Simulation summary

Task: estimate the SCAN result for InGaTe2 (#123).
Answer: calculated bandgap 0.00 eV

Task: estimate the HSEsol result for zirconium(IV) sulfide (ZrS2) (#164).
Answer: calculated bandgap 1.36 eV
Experiment gives it a band gap of 1.68 eV (1T).

Q: What does DFT (PBE) give for CoWP (#62) (+3% biaxial strain in (001), no Poisson relaxation)?
A: The calculated bandgap is 0.00 eV.

Task: estimate the DFT (PBEsol) result for zinc-blende ZnSe (#216) ((001)-plane biaxial strain: -1%).
Answer: calculated bandgap 1.24 eV
In the lab, unstrained ZnSe (F-43m) shows a band gap of 2.69 eV.

Q: What does hybrid DFT (HSE06) give for hafnium orthosilicate (HfSiO4) (#3)?
A: The calculated bandgap is 6.44 eV.
Experimentally, HfSiO4 (amorphous) has a band gap of 6.0 eV.

Task: estimate the HSE06@PBE result for W2SSe3 (#12).
Answer: calculated bandgap 1.36 eV

Task: estimate the PBE0@PBE result for 2H-tungsten telluride ((0001)-plane biaxial strain: -1.5%).
Answer: calculated bandgap 1.72 eV
Experiment gives WTe2 (1T') a band gap of 0.06 eV (monolayer, film, epitaxial, approximate, spin-orbit gap, STS and ARPES).

Q: What does GW (G0W0 from PBE) give for CsRbCl2 (#164) ((0001)-plane biaxial strain: +2%)?
A: The calculated bandgap is 7.60 eV.

Task: estimate the GW (G0W0 from PBE) result for MgSnZn2O4 (#156).
Answer: calculated bandgap 0.77 eV

Task: estimate the HSE06@PBE result for W4Se7Te (#6).
Answer: calculated bandgap 1.35 eV

Q: What does r2SCANh give for Ba2TiSnO6 (#123)?
A: The calculated bandgap is 3.06 eV.

Task: estimate the DFT (PBE) result for HfZrTi2N4 (Cmmm) (+3% biaxial strain in the (001) plane).
Answer: calculated bandgap 0.00 eV